Calculated properties

CdMnPtO6 (space group P-31c) by r2SCAN meta-GGA → site moments (Mn) 2.41 μB, site moments (Pt) -0.44 μB, site moments (O) -0.18 μB